crystal	space group	functional	result
AuYSb	P3m1	r²SCAN+rVV10	volume-normalized absorption cross section of a small nanosphere in water (400–700 nm) 14 μm²/μm³; volume-normalized absorption cross section of a small nanosphere in water (700–1350 nm) 6.4 μm²/μm³
C20H16N6O8S2	P-1	r²SCAN+rVV10	splitting of the top two valence bands 0.70 eV
SnGa3Zn4Ba2	P-4m2	DFT (r2SCAN)	N_5d(EF) of Ba in states/(eV·Ba atom) 0.56; N_3d(EF) of Zn in states/(eV·Zn atom) 0.014; N_4s(EF) of Ga in states/(eV·Ga atom) 0.053; N_4p(EF) of Ga in states/(eV·Ga atom) 0.59; N_5s(EF) of Sn in states/(eV·Sn atom) 0.052; N_5p(EF) of Sn in states/(eV·Sn atom) 0.44
TiAgZn2	Fm-3m	DFT (r2SCAN)	N_3d(EF) of Ti in states/(eV·Ti atom) 1.16; N_4d(EF) of Ag in states/(eV·Ag atom) 0.046; N_3d(EF) of Zn in states/(eV·Zn atom) 0.013